First-principles data

LAK on r²SCAN geometries predicts that an H atom (neighbours Ga at 1.62 Å (which has 3 O), Ga at 1.79 Å (4 O); nearest O at 2.60 and 2.60 Å) at an O vacancy holding one H (charge -1; as H on metal; the missing O was bonded to 1 In and 3 Ga; nearest metals Ga at 1.4 Å, Ga at 2.0 Å, Ga at 2.3 Å, In at 3.1 Å and Ga at 3.3 Å) in amorphous In-Ga oxide (In:Ga = 1:2) (remark: such values missed their lab check, which had only other elements; a learned potential made the glass; metals trap two of the electrons, and in HSE06 such forms are almost never as stable as charge +1) has a ²H QCC (C_Q) of 0.097 MHz and an asymmetry η_Q of the quadrupole coupling tensor of 0.10.
LAK on r²SCAN geometries gives an H atom (neighbours In at 1.78 Å (which has 4 O), In at 2.20 Å (4 O); nearest O at 2.59 and 2.85 Å) at an O vacancy holding one H (charge +1; as H on metal; the missing O was bonded to 3 In; nearest metals In at 2.1 Å, In at 2.3 Å, In at 2.4 Å, Zn at 3.1 Å and In at 3.8 Å) in amorphous In-Zn oxide (In:Zn = 5:1) (remark: such values missed their lab check, which had only other elements; a learned potential made the glass) a ²H QCC (C_Q) of 0.061 MHz and an asymmetry η_Q of the quadrupole coupling tensor of 0.18.
HSE06 on r²SCAN geometries predicts that an H atom (of a hydroxyl; nearest O at 0.979 and 1.85 Å; its O has Ga at 1.90 Å (which has 4 O), Ga at 2.24 Å (5 O), Zn at 2.28 Å (4 O)) at interstitial H (charge +1; as a hydroxyl; nearest metals Ga at 2.4 Å, Zn at 2.5 Å, Zn at 2.5 Å, Zn at 2.7 Å and Zn at 2.7 Å) in amorphous Ga-Zn oxide (Ga:Zn = 1:2) (remark: such values missed their lab check, which had only other elements; a learned potential made the glass; includes a lasting rearrangement of the glass) has a ²H QCC (C_Q) of 0.248 MHz and an asymmetry η_Q of the quadrupole coupling tensor of 0.06.
HSE06 on r²SCAN geometries gives an H atom (neighbours Ga at 1.58 Å (which has 4 O), In at 2.26 Å (4 O); nearest O at 2.52 and 2.57 Å) at an O vacancy holding two H (charge +2; as one H on metal and a hydroxyl; the missing O was bonded to 2 In and 2 Ga; nearest metals Ga at 1.9 Å, Ga at 2.4 Å, In at 2.5 Å, In at 3.0 Å and In at 3.4 Å) in amorphous In-Ga-Zn-O (In:Ga:Zn = 2:3:1) (remark: such values missed their lab check, which had only other elements; a learned potential made the glass) a ²H QCC (C_Q) of 0.074 MHz and an asymmetry η_Q of the quadrupole coupling tensor of 0.13.
r²SCAN gives an H atom (of a hydroxyl; nearest O at 0.968 and 2.22 Å; its O has Zn at 2.08 Å (which has 3 O), In at 2.15 Å (6 O), In at 2.43 Å (6 O)) at interstitial H (charge -1; as a hydroxyl; nearest metals Zn at 2.5 Å, In at 2.6 Å, In at 2.7 Å, In at 2.7 Å and In at 2.7 Å) in melt-quenched amorphous InGaZnO4 (quench rate 3 K/ps) (remark: such values missed their lab check, which had only other elements; a learned potential made the glass; metals trap two of the electrons, and in HSE06 such forms are almost never as stable as charge +1; includes a lasting rearrangement of the glass) a ²H QCC (C_Q) of 0.290 MHz and an asymmetry η_Q of the quadrupole coupling tensor of 0.03.
HSE06 on r²SCAN geometries predicts that an H atom (neighbours Zn at 1.60 Å (which has 3 O), Zn at 1.67 Å (3 O); nearest O at 2.65 and 2.68 Å) at interstitial H (charge -1; as H on metal; nearest metals Zn at 1.6 Å, Zn at 1.7 Å, Ga at 2.8 Å, Ga at 3.3 Å and Zn at 3.4 Å) in amorphous Ga-Zn oxide (Ga:Zn = 1:1) (remark: such values missed their lab check, which had only other elements; a learned potential made the glass; usually not the lowest form at this charge; includes a lasting rearrangement of the glass) has a ²H QCC (C_Q) of 0.061 MHz and an asymmetry η_Q of the quadrupole coupling tensor of 0.62.
HSE06 on r²SCAN geometries gives an H atom (of a hydroxyl; nearest O at 0.976 and 2.12 Å; its O has Ga at 1.89 Å (which has 5 O), Zn at 2.00 Å (4 O)) at interstitial H (charge +1; as a hydroxyl; nearest metals Ga at 2.4 Å, Zn at 2.6 Å, Ga at 2.7 Å, Ga at 3.3 Å and In at 3.4 Å) in amorphous In-Ga-Zn oxide (In:Ga:Zn = 1:2:1) (remark: such values missed their lab check, which had only other elements; a learned potential made the glass) a ²H QCC (C_Q) of 0.264 MHz and an asymmetry η_Q of the quadrupole coupling tensor of 0.04.